According to ωB97M-V//ωB97X-D3(BJ), the reaction of Sn(OH)₃Cl with H₂O to form Sn(OH)₄ and HCl in the gas phase has an Eckart tunneling correction factor for the highest transition state at 100 °C of 1, an Eckart tunneling correction factor for the highest transition state at 200 °C of 1, an Eckart tunneling correction factor for the highest transition state at 300 °C of 1 and an Eckart tunneling correction factor for the highest transition state at 400 °C of 1.

According to LAK on r2SCAN geometries, a Zn atom (bonded to 3 O and 1 H; to 4 O without the defect; 2.10 Å from the defect) at an O vacancy holding one H (charge +1; as H on metal; the missing O was bonded to 1 Ga and 3 Zn; nearest metals Ga at 1.9 Å, Zn at 2.1 Å, Zn at 2.7 Å, Ga at 2.8 Å and Zn at 3.1 Å) in amorphous gallium zinc oxide with an atomic Ga:Zn ratio of 1:1 (remark: such values missed their lab check; a learned potential made the glass) has a QCC C_Q for Zn-67 of 49.7 MHz.

At the HSE06 on r2SCAN geometries level, 4H-SiC (P63mc) doped with 7.6×10²⁰ cm⁻³ Be (1.56% of the C sublattice) (periodic supercell, dopant charge state q = 0, k site next to 4 Si, undoped r2SCAN cell parameters, site point group 3m, SOC not included) (remark: not checked against measurements; another form is close in energy, and other methods may prefer it; one dopant per cell can't show mixed charge states) shows a number of free carriers each dopant contributes to the host bands of 0.00.

At the r2SCAN+rVV10 level, a loss peak (mostly the Si-H stretch of SiH bonded to three Si) in the infrared difference spectrum (after less before, reacting groups only, field normal to the surface, 20 cm-1 line width) of the step Si-H* + Hf(OMe)4 → Si-Hf(OMe)3* + MeOH on Si(100)-(2×1):H with one H bonded to each Si of every dimer (in-plane cell area of 1.2 nm²) (remark: not checked against measurements; the product may have lower forms) shows an IR int. loss (normalized per cell, height-matched single line) of 69 km/mol.

According to r2SCAN+rVV10, an isolated Ir atom adsorbed at the B-type ledge of Pt(111) (triangular microfacet geometry) (remark: functionals disagree on its spin; the slab's magnetism may be an artefact) has an energy change for attachment to the step from the lower terrace, relative to the terrace site of -1.171 eV.

According to HSE06, Al_Ga near the interface of pseudomorphic Al₀.₂₅Ga₀.₇₅N on GaN(0001) (6.2 Å into the GaN from interface 1, the Ga face, (0001), of GaN against Al0.25Ga0.75N, at a site bonded to 4 N, Fermi level at the VBM of GaN, against fcc Al and α-Ga) (remark: one site in one model; a hybrid's energy for a metal is a doubtful reference; not checked against measurements) has a formation energy of the defect with charge q = 0 of -1.87 eV.

At the r2SCAN on HSE06 geometries level, the arsenic–zinc complex (As_N–Zn_Ga) in wurtzite GaN (space group P6₃mc) (0 charge state, S = 1/2, symmetry close to Cs) shows a net unpaired spin on all arsenic atoms combined of 0.43 electrons, a net unpaired spin on all gallium atoms combined of 0.05 electrons, a net unpaired spin on all nitrogen atoms combined of 0.42 electrons and a net unpaired spin on all zinc atoms combined of 0.10 electrons.

At the HSE06 on r2SCAN geometries level, an H atom (of a hydroxyl; nearest O at 0.974 and 1.98 Å; its O has Zn at 2.04 Å (which has 4 O), In at 2.16 Å (6 O), Zn at 2.20 Å (5 O)) at interstitial H (charge +1; as a hydroxyl; nearest metals Zn at 2.4 Å, Zn at 2.5 Å, Zn at 2.5 Å, In at 2.6 Å and Zn at 2.6 Å) in amorphous In-Zn oxide (In:Zn = 1:2) (remark: such values missed their lab check, which had only other elements; a learned potential made the glass) shows a ²H C_Q of 0.272 MHz and an EFG asymmetry parameter η of 0.04.

At the PBE0-D3(BJ)//ωB97X-D3(BJ) level, V(N(CH₃)₂)4(g) + CH₃OH(g) → V(N(CH₃)₂)3(CH₃O)(g) + HN(CH₃)₂(g) (remark: the same calculation in ωB97M-V missed its lab check on transition metals' reaction enthalpies) shows a reaction enthalpy ΔHr (298 K) of -36.7 kJ/mol.

At the HSE06 ΔSCF on r2SCAN geometries level, the aluminum–lanthanum complex (Al_Zr–La_Zr) in baddeleyite (ZrO₂) (charge -2, atom: Zr with 7 O at 2.07 to 2.33 Å, 3.3 Å from the defect) (remark: such values missed their lab check, which had only other elements) shows a ΔBE(Zr 3d) vs. defect-free bulk of -0.70 eV.

According to r2SCAN+rVV10, the etch step (*Ge)2GeF2 + Br(g) → (*Ge)GeBrF2 + *Ge• (Br• breaking the Ge-Ge back bond; once the site has reacted with 1 F2) on F-terminated Ge(100)-(2×1), one F per dimer atom (surface area of 1.28 nm² per cell) (remark: a structure isn't fully relaxed; its electronic state is in doubt) has a new Ge–Br bond length in the product of 2.27 Å.

According to HSE06, palladium incorporated on the hafnium sublattice in ordered Hf₀.₅Zr₀.₅O₂ (space group P-1) (ordered structure, atoms exchanged with the bulk elements) (remark: a hybrid suits this metal reservoir poorly; not checked against measurements) has an E_f(q = -4, EF = E_VBM) of 25.26 eV.

At the HSE06 (partly with r2SCAN force constants) + T-matrix and Boltzmann transport level, tantalum incorporated on the aluminum sublattice in zinc-blende AlAs (space group F-43m) (q = +2, defect density 1×10²⁰ cm⁻³, without phonon-carrier scattering) (remark: the same calculation in r2SCAN missed its lab check on dopants that give free carriers; the defect's scattering is probably a little low; from a small supercell, whose images affect the defect strongly) shows an average phonon-defect scattering rate at 0.5 THz due to force-constant changes only of 0.034 ns⁻¹, an average phonon-defect scattering rate at 1 THz due to force-constant changes only of 0.61 ns⁻¹, an average phonon-defect scattering rate at 1.5 THz due to force-constant changes only of 3.8 ns⁻¹, an average phonon-defect scattering rate at 2 THz due to force-constant changes only of 16 ns⁻¹, an average phonon-defect scattering rate at 3 THz due to force-constant changes only of 56 ns⁻¹ and an average phonon-defect scattering rate at 4 THz due to force-constant changes only of 64 ns⁻¹.

At the PBEsol level, the band of the bend of NH bonded to two Si (the higher in wavenumber of 2 such; one mode per cell) at the reacting site before the step N-H* + Ru(EtCp)(dmpd) → N-Ru(EtCp)* + Hdmpd (dmpd = 2,4-dimethylpentadienyl) on (0001) surface of β-Si₃N₄ bearing 6.0 NH₂ and 6.0 NH per square nanometer (in-plane cell area of 1.5 nm²) (remark: such values missed their lab check in r2SCAN+rVV10) shows a harmonic vibrational frequency of 1186 cm^-1.

According to harmonic transition-state theory on RPBE//rev-vdW-DF2, the reaction AlH(CH3)2* → Al(CH3)2* + H* on Al/Co-terminated CoAl(110) precovered with 6.6 CH3 per nm² (0.91 nm² cell) (remark: the layer rearranges into a higher form than its reference, and a lower one may exist; an adsorbed state may be short-lived) has a lg(k_rev/s⁻¹) at 300 °C, site-normalised, unit coverages of 12.2.

At the r2SCAN on r2SCAN+rVV10 geometries level, an O atom (in a molecule with no bond to the surface; bonded to C; one of 3 alike) of intact adsorbed tricarbonyl(2,3-dimethylbutadiene)ruthenium on amorphous Al₂O₃ surface with OH at an areal density of 7.2 nm⁻² (adsorbed at an areal density of 0.90/nm²) (remark: one small patch, and a learned potential made the glass; the surface is metastable, as it has a lower form) shows a Bader charge on O in the ground state of -1.15 e, a Bader charge on core-ionised O, counting the hole's positive charge of -0.68 e, a ΔN_Bader of the adsorbate (core-hole state minus ground state, overestimates charge transfer) of 0.06 and a range of initial-state O 1s core-level shifts among like atoms (max − min) of 0.13 eV.

At the HSE06 level, the fluorine–nitrogen complex (F_O–N_O) in cubic Y₂O₃ (space group Ia-3) (+1 charge state, S = 1/2, symmetry close to C1) shows a net unpaired spin on all fluorine atoms combined of 0.00 electrons, a net unpaired spin on all nitrogen atoms combined of 0.86 electrons, a net unpaired spin on all oxygen atoms combined of 0.11 electrons and a net unpaired spin on all yttrium atoms combined of 0.03 electrons.

At the r2SCAN level, Ta at the Σ5 (001) twist boundary in face-centred cubic Cu (solute on the Cu site 2.8 Å away from the interface plane, boundary area of 0.64 nm² per solute atom) (remark: this method missed its lab check) shows a solute binding energy relative to a substitutional site in bulk Cu, negative if bound of -0.18 eV.

According to optB86b-vdW on r2SCAN geometries, osmium diffusing by the vacancy mechanism in IrAl (space group Pm-3m) (Os substituting for Al together with an Al vacancy as the initial state, whose lowest-energy solute-vacancy complex places Os on an Ir site) (remark: not checked against measurements; the host rearranges differently round the pair and the lone vacancy) has an Eb(solute–vacancy), with Eb > 0 for attraction of 0.51 eV.

At the harmonic transition-state theory on r2SCAN+rVV10//rev-vdW-DF2 level, the reaction Cu(dmap)* → Cu(CH3N(CH2)CH2CH(CH3)O)* + H* on Al/Cu-terminated θ-CuAl2(101) (dmap: 1-dimethylamino-2-propoxide) (remark: the same calculation in rev-vdW-DF2 missed its lab check on barriers; the surface itself rearranges) shows a lg(k_rev/s⁻¹) at 300 °C, site-normalised, unit coverages of -0.3.

According to HSE06, platinum incorporated on the aluminum sublattice in AlSb (space group F-43m) (remark: spin-orbit coupling matters here, and is left out; less sure for a partly filled d or f shell; a charge may not be stable) has a triple acceptor level (-2/-3) above Ev of 1.71 eV and a triple acceptor level (-2/-3) below Ec of 0.05 eV.

At the PBEsol level, the band of the N-H stretch of weakly hydrogen-bonded NH bonded to two Hf and Si (one mode per cell) at the reacting site after the step N-H* + SiMe3(NMe2) → N-SiMe3* + HNMe2 on aminated monoclinic HfO₂(001) covered with bridging NH₂ (3.8 per nm²) and bridging OH (3.8 per nm²) (in-plane cell area of 1.1 nm²) (remark: such values missed their lab check in r2SCAN+rVV10; the product may have lower forms) shows a harmonic vibrational frequency of 3280 cm^-1.

At the RPBE//rev-vdW-DF2 level, (CH₃)₃CNH₂(ad) → CH₃C(CH₂)(CH₃)NH₂(ad) + H(ad) on EtCp/Ir(111) (EtCp precoverage 1.9 × 10¹⁴ cm⁻²) (in-plane cell area 1.61 nm²) (remark: the clean surface's cell may differ in width) shows a difference in gas-referenced transition-state energy between the covered and clean surfaces (covered − clean) of 0.87 eV.

According to r2SCAN, cadmium diffusing by the vacancy mechanism in MoC (space group P-6m2) (C-site species + V_C pair, chemical-potential range cut off by elemental precipitation or spontaneous vacancies, stability against other compounds not imposed) (remark: this method missed its lab check; an upper bound; diffusion in real samples may be far faster) has a diffusion activation energy at the equilibrium vacancy concentration under Mo-rich conditions of 3.63 eV and a diffusion activation energy at the equilibrium vacancy concentration under C-rich conditions of 4.06 eV.